Simulation summary

Ca2CoNi3As4 (P-4m2) by r2SCAN => magnetic moment at the Co site 1.50 μB
CePtZn (Pnma) by r2SCAN => magnetic moment at the Ce site 0.90 μB